* Y5Co2Si in Fmmm, Fe substituting for Co (site 1 of 2), 1 in 8: hybrid DFT (HSE06) (remark: doubtful: the cells may be in different spin or electronic states, so their differences needn't come from the stated change) substitutional energy -4.1 eV
* RbMnCl2Br in #140, neutral vacant Br site, 30-atom supercell: hybrid DFT (HSE06) (remark: doubtful: the moment doesn't fit the electron count, so bands are partly filled on this k-mesh) computed largest eigenvalue gap in the neighborhood of the Fermi level 3.726 eV, computed HOMO-LUMO gap 0.000 eV, cell spin magnetic moment 0.752 Bohr magnetons, largest on-site spin moment 4.534 Bohr magnetons